Computed values

1. a-SiO$_{2}$ (4.1 OH/nm²), reaction O-H* + Hf(OtBu)4 → O-Hf(OtBu)3* + tBuOH (Hf(OtBu)4 = tetrakis(tert-butoxo)hafnium) at a full inhibitor layer of acetic acid (bound by AcOH + OH* → C2H3O2* + H2O; 3.4 per nm²), less one molecule per cell,, 1.45 nm² cell: optB88-vdW//r2SCAN+rVV10 (remark: not checked against measurements; one patch of a glass that a learned potential made; the separated products may be too high; the slab has a lower form) ΔE$_{rxn}$ (separated reactants → separated products) -1.10 eV
2. amorphous 2:1:2 indium-gallium-zinc oxide, O atom (bonded to 2 In and 2 Zn; 3.42 Å from the defect) at interstitial H (charge -1; as a hydroxyl; nearest metals Zn at 2.6 Å, In at 2.7 Å, In at 2.7 Å, Zn at 2.9 Å and In at 2.9 Å): LAK on r2SCAN geometries (remark: such values missed their lab check; a learned potential made the glass; it may ionize in a larger cell; metals trap two of the electrons, and in HSE06 such forms are almost never as stable as charge +1) ¹⁷O QCC (C_Q) 1.18 MHz
3. 2H-MoSe2 (P63/mmc) with Br on 1.56% of the Se sites (5.0×10²⁰ cm⁻³), bulk layered crystal, periodic array of neutral dopants, at the undoped r2SCAN+rVV10 lattice, no spin-orbit coupling: r2SCAN on r2SCAN+rVV10 geometries (remark: the same calculation in HSE06 missed its lab check; the mass is rough, as the band is strongly mixed; the sampled k-points may miss some valleys) electron conductivity effective mass 0.746 m0, unscreened free-carrier plasma energy 0.966 eV
4. clean TiN (100) facet, reaction Hf(MeCp)2Me(OMe) → Hf(MeCp)2(OMe)* + Me* (Hf(MeCp)2Me(OMe) = methoxo(methyl)bis(methylcyclopentadienyl)hafnium), 1.16 nm² cell: RPBE//r2SCAN+rVV10 (remark: not checked against measurements) ΔE$_{r}$ for forming the adsorbed products from the non-interacting reactants 1.57 eV
5. gaseous InCl2(NEtMe)⁺, doublet, cation of: dichloro(ethylmethylamido)indium: ωB97X-D3(BJ) (remark: the ion is at best metastable) Hirshfeld atomic charge of In 0.74 e, charge on each chlorine atom by Hirshfeld partitioning -0.14 e, stockholder (Hirshfeld) charge on the ethyl(methyl)amido ligand 0.55 e, unpaired spin population on indium from Hirshfeld analysis 0.02, Hirshfeld spin population on each Cl atom 0.00, Hirshfeld spin on the ethylmethylamide ligand 0.98
6. gaseous GeF3(NH2), name: aminotrifluorogermane: ωB97X-D3(BJ) Hirshfeld atomic charge of Ge 0.69 e, charge on each fluorine atom by Hirshfeld partitioning -0.22 e, Hirshfeld charge on the NH2 ligand -0.03 e
7. amorphous 3:1:2 indium-gallium-zinc oxide, O atom (neighbours Ga at 1.83 Å (which has 4 O), Ga at 2.02 Å (4 O), Zn at 2.12 Å (4 O), In at 2.14 Å (5 O); 1.69 Å from the defect) at an O vacancy (charge +2; the missing O was bonded to 1 In, 1 Ga and 2 Zn; nearest metals Ga at 1.9 Å, In at 2.4 Å, Zn at 2.4 Å, Zn at 2.9 Å and Zn at 3.0 Å): LAK ΔSCF on r2SCAN geometries (remark: not checked against measurements; a learned potential made the glass; includes a lasting rearrangement of the glass; without the cell's charged background, about 0.2 eV higher per unit of positive charge) E$_{B}$(O 1s) − ⟨E$_{B}$(O 1s, defect-free film)⟩ 0.84 eV
8. amorphous InGaZnO4 of low density (5.24 g/cm³), O atom (bonded to 3 In; 3.64 Å from the defect) at an O vacancy (charge 0; the missing O was bonded to 1 In, 1 Ga and 2 Zn; nearest metals Ga at 1.5 Å, In at 1.9 Å, Zn at 2.4 Å, Zn at 2.5 Å and Zn at 3.6 Å): LAK on r2SCAN geometries (remark: such values missed their lab check; a learned potential made the glass) ¹⁷O QCC (C_Q) 5.41 MHz
9. hcp Ru(0001) / C49 ZrSi2(001) junction, listed from the bottom up, matched at 17:4 surface cells, strained by up to 1.9%, each crystal's close-packed rows turned from the last one's by 11°: r2SCAN (remark: an idealized interface) σ$_{Bader}$(Ru, bottom) -4.0 e/nm², net Bader charge per unit area on the top ZrSi$_{2}$ 4.0 e/nm²
10. monoclinic HfO$_{2}$, space group P21/c, doped with manganese (9.38% of cation sites) and containing 4.69% compensating oxygen vacancies, stress-free, one quasi-random Hf29Mn3O61 cell: PBEsol (remark: not checked against measurements) ⟨ε$_{∞}$⟩ 4.96
11. clean Ru(0001) surface, reaction RuO4 → RuO3* + O* at a full inhibitor layer of 2,2,6,6-tetramethyl-3,5-heptanedione (enol) (bound by Hthd → C11H19O2* + ½ H2; 1.9 per nm²), 1.57 nm² cell, gas at 10 Pa: transition-state theory on r2SCAN+rVV10 (remark: not checked against measurements; from a constrained structure, not a true saddle; other bonds change too; the adsorbed precursor is ionized, so this holds only at about one per cell; the inhibitors move aside, over an unknown barrier; the top may be a constrained point on the way into the layer; with estimated vibrations) common logarithm of the net per-site reaction rate in s⁻¹ at 150 °C, competition from other reactions ignored 4.3, common logarithm of the net per-site reaction rate in s⁻¹ at 250 °C, competition from other reactions ignored 4.3, common logarithm of the net per-site reaction rate in s⁻¹ at 350 °C, competition from other reactions ignored 4.2
12. Si$_{2}$H$_{6}$* → SiH$_{3}$SiH$_{2}$* + H* on Si-terminated TiSi(210) (b < c < a): rev-vdW-DF2 (remark: this method missed its lab check; the barrier may be far too high, as the path may not begin at the reactant's lowest pose) transition-state energy referenced to the vapor-phase reactant -1.41 eV
13. tetragonal magnesium fluoride, B interstitial ($\mathrm{B_{i}}$), with the pure elements as reservoirs: r2SCAN with HSE06 band edges (remark: a lower state may be missing; an unsure finite-size correction; not checked against measurements) formation energy with the Fermi level at midgap 3.19 eV, energetically most favorable charge state, Fermi level halfway between VBM and CBM 3 e
14. 4H-silicon carbide (P6$_{3}$mc), Sc incorporated on the Si sublattice ($\mathrm{Sc_{Si}}$), in its lowest form at each charge: r2SCAN (remark: not checked against measurements) defect relaxation volume in charge state -1 at E$_{F}$ = E$_{VBM}$ 9.8 Å3, relaxation volume in charge state -1 with the Fermi level at the conduction band minimum 9.4 Å3, formation energy shift per percent of tensile biaxial (001) strain, q = -1, at E$_{F}$ = E$_{V}$ -264 meV/%, strain sensitivity of the charged-state formation energy at the VBM, q = -1, uniaxial tensile stress along [100], signed per unit tensile strain -105 meV/%
15. gaseous Ni(allyl)(hfac), hfac: hexafluoroacetylacetonato: PBE0-D3(BJ) permanent electric dipole moment 2.65 D, HOMO eigenvalue -7.26 eV, calculated HOMO/LUMO gap, ΔE$_{H}$-L 4.75 eV, zero-point vibrational energy (ZPVE) 365.8 kJ/mol, entropy at 298 K and standard pressure 538 J/(mol K), harmonic vibrational frequency of the most intense IR band 1197 1/cm
16. gaseous V(OMe)2⁺, triplet, cation of: dimethoxovanadium: ωB97M-V//ωB97X-D3(BJ) (remark: the singlet is spin-contaminated, so the true gap is probably about twice this) ΔE$_{elec}$(singlet − triplet) 0.43 eV
17. the gas-phase dissociative ionization e⁻ + AlMe3(py) → AlMe2(py)⁺ + CH3 + 2 e⁻, py: pyridine: ωB97M-V//ωB97X-D3(BJ) (remark: not checked against measurements) E$_{th}$ (thermochemical, 0 K) 8.03 eV
18. theta-aluminum oxide, vacancy–vacancy complex ($\mathrm{Va_{O}}$–$\mathrm{Va_{Al}}$), charge +1, spin 1, on the Al site with 4 O at a mean 1.77 Å and the O site with 3 Al at a mean 1.83 Å, about C1 symmetry, nucleus: O with 3 Al at 1.79 to 1.94 Å, 4.8 Å from the atom with the most spin: HSE06 atomic p spin population ρ$_{p}$ (PAW sphere) 0.406 electrons
19. a-HfO$_{2}$ (6.7 OH/nm²), reaction [C4H9O3P]H* + Hf(OtBu)4 → [C4H9O3P]Hf(OtBu)3* + tBuOH (Hf(OtBu)4 = tetrakis(tert-butoxo)hafnium) at a full inhibitor layer of butylphosphonic acid (bound by BuPO3H2 + OH* → PC4H10O3* + H2O; 3.3 per nm²), less one molecule per cell,, 1.19 nm² cell, gas at 10 Pa: transition-state theory on r2SCAN+rVV10 (remark: not checked against measurements; one patch of a glass that a learned potential made; other bonds change too; with estimated vibrations) log10(k$_{rev}$/s⁻¹) at 250 °C 7.8, E$_{a}$ for desorption of the gaseous product (Arrhenius, 250 °C) 0.70 eV, log10 of the product desorption prefactor in s⁻¹ (250 °C) 19.1, decadic logarithm of the rate constant for release of the gaseous product from the surface in s⁻¹ at 250 °C 12.3
20. wurtzite gallium nitride (P6$_{3}$mc), Fe interstitial ($\mathrm{Fe_{i}}$), in the lowest form on its migration path: PBEsol (remark: not checked against measurements) defect relaxation volume in charge state +2 at E$_{F}$ = E$_{VBM}$ 14.7 Å3, relaxation volume in charge state +2 with the Fermi level at the conduction band minimum 25.9 Å3
21. tetragonal (P42/nmc) HfO2 with Y on 6.25% of the cation sites and compensating vacancies on 1.56% of the O sites, clamped to the polar phase's (001) plane at 0% biaxial strain, in its own lowest orientation, one quasi-random Hf30Y2O63 cell: LDA (remark: the same calculation in r2SCAN+rVV10 missed its lab check; the tetragonal cell is distorted, and is tetragonal only on average; linear only in small fields) average low-frequency dielectric constant at constant strain 32.9, out-of-plane static permittivity at fixed strain, fourfold axis in plane 37.0, lowest principal static dielectric constant at constant strain 21.1, intermediate principal static dielectric constant (strain-clamped) 32.9, largest principal static relative permittivity ε^S 44.7
22. 3C-SiC (F-43m) containing 3.0×10²¹ cm⁻³ of substitutional Bi_Si (6.25% of the Si sublattice), periodic array of neutral dopants, at the undoped r2SCAN lattice, no spin-orbit coupling: LAK on r2SCAN geometries (remark: the same calculation in HSE06 missed its lab check) electron optical mass (pristine host, rigid-band model, same carrier concentration) 0.419 m0, unscreened intraband plasma energy ħω_p of the dopant-free host with the Fermi level rigidly shifted to the same electron density 3.15 eV
23. the gas-phase ion-pair formation e⁻ + TaCl4 → TaCl3⁺ + Cl⁻ + e⁻: PBE0-D3(BJ)//ωB97X-D3(BJ) (remark: not checked against measurements) E$_{th}$ (thermochemical, 0 K) 8.40 eV
24. hydroxylated anatase TiO2(001), with 4.7 terminal OH per nm², reaction (O)2TiCl2* + H2O → (O)2TiCl(OH)* + HCl (co-reactant's ligand exchange; following O-H* + TiCl4 → O-TiCl3* + HCl and then O-H* + O-TiCl3* → (O)2TiCl2* + HCl; the grafted Ti is bonded to two O of the surface), 1.28 nm² cell: r2SCAN+rVV10 d(H–Cl) at the TS (bond formed) 1.71 Å, d(Ti–O) at the TS (bond formed) 1.93 Å, TS bond length of the O–H bond that is cleaved 1.09 Å, TS bond length of the Ti–Cl bond that is cleaved 3.55 Å, lower bound on the imaginary vibrational wavenumber of the transition state 55 1/cm
25. beta-Ga2O3 (C2/m), C on O's site next to interstitial H, charge 0, spin 1/2, on the O site with 3 Ga at a mean 1.91 Å, about Cs symmetry, nucleus: Ga with 3 O at 1.84 to 1.88 Å and 1 C at 1.91 Å, 1.91 Å from the atom with the most spin: r2SCAN on HSE06 geometries (remark: this charge is never the stable one) C$_{Q}$(⁶⁹Ga) -37.2 MHz, spin-up minus spin-down electron count in the atom's Voronoi cell 0.001 electrons
26. wurtzite-structure AlN with 33.3% of its cation sites occupied by In, stress-free, one quasi-random Al32In16N48 cell: r2SCAN+rVV10 (remark: this method missed its lab check) k_t² 5.3 %
27. substitutional N_O in the a-Al$_{2}$O$_{3}$-based stack between Mo(110) electrodes, O excess 6.2 nm⁻², 9.0 Å from the electrode's outer plane at interface 1, in the amorphous Al2O3, at a site bonded to 3 Al, 8.9×10¹³ per cm²: LAK (remark: one site in one model) defect charge state q at the Fermi level of the electrode -1 e, number of electrons the electrode gains from the defect, from Bader analysis -0.46, Bader charge on N -2.43 e
28. O interstitial near the amorphous HfO$_{2}$/amorphous In$_{3}$GaZn$_{2}$O$_{8}$ interface, 0.9 Å into the amorphous HfO2 from interface 1, bonded to 2 Hf + 1 O at charge +1, bonded to 1 Hf + 1 In + 1 Zn at charge -2: HSE06 (remark: one site in one model) total spin moment in charge state 0 0.00 μ_B, shortest bond distance from the O atom, to a neighboring O, charge state 0 1.448 Å, q$_{IAO}$(O), charge state 0 -0.45 e
29. hydroxylated m-ZrO$_{2}$(-111) at a bridging OH coverage of 4.5 nm⁻², surface Zr atom (bonded to 6 O, and to O of the adsorbate; 1.8 Å below the adsorbate-free surface's top heavy atom) beside reacted acetylacetone (enol) (split into C5H7O2 (on Zr) and H (on O)), coverage 0.75 per nm²: r2SCAN+rVV10 (remark: other products may be lower) shortest Zr–O bond length 2.06 Å, max. Zr-O bond distance 2.21 Å, interatomic distance of the Zr-O bond (substrate to adsorbate) 2.24 Å
30. the bcc Mo(110) / Zr-terminated CrB-type ZrSi(010) junction, listed from the bottom up, matched at 12:6 surface cells, strained by up to 1.7%, close-packed rows parallel: PBEsol + Landauer transport (remark: the same calculation in r2SCAN missed its lab check on sharp joins of pure metals; an idealized interface) areal resistance 3.84 fΩ m², mean probability of electron backscattering into the lower Mo for incidence from that side 85.7 %, R̄ for electrons incident from the upper ZrSi 44.4 %, ballistic Landauer conductance per unit area 0.1693 ×10¹⁵ S/m²
31. Sc + Zr system (two neutral atoms in free space), lowest electronic state found: scalar-relativistic r2SCAN highest occupied one-electron energy level at an internuclear separation of 0.6 Å -4.98 eV, highest occupied one-electron energy level at an internuclear separation of 0.7 Å -4.29 eV, highest occupied one-electron energy level at an internuclear separation of 0.8 Å -5.14 eV, highest occupied one-electron energy level at an internuclear separation of 0.9 Å -4.51 eV, highest occupied one-electron energy level at an internuclear separation of 1 Å -3.94 eV, highest occupied one-electron energy level at an internuclear separation of 1.1 Å -3.73 eV
32. TaN(100) (cubic, clean, distorted), C atom (in C4F2; bonded to F and 2 C) of reacted hexafluorobutadiene (split into C4F2 (on N and Ta) and 4 × F (on Ta)), coverage 0.65 per nm²: RPBE ΔSCF on r2SCAN+rVV10 geometries (remark: its lab check passed, but had no case like this; the thin slab distorts; the surface is metastable, as it has a lower form; the slab is probably too thin, so it may be 0.4 eV off; other products may be lower) BE(C 1s) relative to the Fermi edge with single-line experimental calibration 285.99 eV